Computed values

According to r²SCAN+rVV10, the (110) surface plane of NiCu2 in Fm-3m (5.6 Å thin film) has a work function of 4.9 eV.
At the SCAN level, the (111) surface plane of LuIn3 in Pm-3m (5.2 Å thin film) shows a work function of 3.8 eV.
At the DFT-PBE level, the (11-20) surface plane of delta-WN in P-6m2 (10.0 Å thin film) shows a work function of 4.4 eV. When WN (phase not stated) is measured, the work function is 5 eV.
According to PBE+D3(BJ), a sheet of GeSSe in P2/m (3 ML) has a work function of 5.7 eV.
At the DFT-r2SCAN level, the (010) surface plane of NiSb2 in Pnnm (9.6 Å thin film) shows a work function of 4.7 eV.
According to DFT-r2SCAN, the (001) surface plane of body-centered tetragonal In (20.2 Å thin film) has a work function of 4.1 eV. In experiments on In (I4/mmm), the work function is 4.2 eV.
According to DFT (LDA), a sheet of 1T-Nb2CS2 (1L) has a work function of 5.8 eV.
At the PBEsol+D3(BJ) level, the (010) surface plane of SnSi2CGe2 in Imm2 (3.9 Å thin film) shows a work function of 4.5 eV.
At the DFT-PBEsol level, a (110) film of Sc2PtZn (≈9 Å thick, Sc → Lu substitution at the outermost Sc sites) shows a work function of 3.5 eV.
At the DFT-PBE level, the (010) surface plane of HfPtSi in Pnma (7.7 Å thin film) shows a work function of 4.5 eV.
At the DFT (LDA) level, the (001) surface of epsilon-FeSi in P213 (8.8 Å film) shows a work function of 4.6 eV.
According to DFT-PBEsol, the (10-10) surface of Au3CuSn4 in P-3m1 (11.1 Å film) has a work function of 4.4 eV.